Calculated properties

rev-vdW-DF2 predicts that As1 Cu1 Li2 (P6₃/mmc) has a net magnetic moment μ of 0.00 μB/atom. r2SCAN predicts that ordered Rb₀.₅Na₀.₅DyO₂ (P6₃/mmc) (remark: 4f moments left out) has a net magnetic moment μ of 0.00 μB/atom. r2SCAN gives C8 Na1 Sb2 Ta1 Zr8 (P31m) a net magnetic moment μ of 0.00 μB/atom. r2SCAN gives CsZnP (P-6m2) a net magnetic moment μ of 0.00 μB/atom. r2SCAN predicts that In1 Ni3 S2 Sn1 (R3̄m) (remark: the magnetic order is undecided) has a net magnetic moment μ of 0.04 μB/atom. r2SCAN gives Ba2Sc5Pt4Sb5S2 (I-4m2) a net magnetic moment μ of 0.00 μB/atom. PBEsol gives Rh2TiIn (C2/m) a net magnetic moment μ of 0.00 μB/atom. r2SCAN predicts that NiAl3 (Cmcm) has a net magnetic moment μ of 0.00 μB/atom. r2SCAN+U gives Ca1 Mn3 O6 (P2₁/c) a net magnetic moment μ of 0.00 μB/atom. r2SCAN gives Ba1 Hf1 O6 Pb1 Ti1 (R3m) a net magnetic moment μ of 0.00 μB/atom. r2SCAN+rVV10 gives Cs2 In15 Sc15 Te32 (R3̄m) a net magnetic moment μ of 0.00 μB/atom. r2SCAN predicts that Ag3 O4 Si1 (R3c) has a net magnetic moment μ of 0.11 μB/atom. r2SCAN predicts that As1 Ca1 Ge16 Mg15 N31 (P1) has a net magnetic moment μ of 0.00 μB/atom. r2SCAN gives Mn6 N7 Ti2 (P4/mmm) a net magnetic moment μ of 0.46 μB/atom. r2SCAN predicts that La1 Pt2 U1 (Pmmn) has a net magnetic moment μ of 0.00 μB/atom. r2SCAN gives κ-Hf₉Os₄B a net magnetic moment μ of 0.00 μB/atom. r2SCAN+rVV10 gives perovskite lanthanum rhodate a net magnetic moment μ of 0.00 μB/atom. r2SCAN+rVV10 gives DyInS2 (R-3m) (remark: 4f moments left out) a net magnetic moment μ of 0.00 μB/atom. r2SCAN predicts that Hf2 N8 Te1 Ti6 (I4/mmm) has a net magnetic moment μ of 0.00 μB/atom. r2SCAN gives Li1 Mg1 Na3 O12 S3 (Ia3̄) a net magnetic moment μ of 0.00 μB/atom. r2SCAN+U predicts that SrAg24Ni7F48 (P-1) has a net magnetic moment μ of 0.07 μB/atom. r2SCAN gives Al2 Hf3 Li1 (Fd3̄m) a net magnetic moment μ of 0.00 μB/atom. r2SCAN gives Al5Mo7N14 (Cm) a net magnetic moment μ of 0.00 μB/atom. r2SCAN+rVV10 gives Li3MgGa4O7N (Cm) a net magnetic moment μ of 0.00 μB/atom.